Computed values

r2SCAN run on Sc2Co2Ni15 (space group #194) finished: net spin moment = 0.59 Bohr magnetons per atom